compound & space group & system & functional & remark & substitution energy E$_{sub}$ [eV] \\
\hline
Sc$_2$La$_5$Mg & I4mm & substitutional In impurity at the Mg site (InMg), 1 in 4 & MACE-MPA-0 (machine-learned potential) & doubtful: the cells may differ in a second way, such as a distortion that only some of them made, so their differences needn't come from the stated change & -0.9 \\